zircon-type scandium arsenate (110) (I41/amd), film thickness 9.7 Å / PBE / average nearest-neighbor distance 1.791 Å / slab thickness between the outermost nuclei 9.182 Å / shortest nearest-neighbor distance 1.708 Å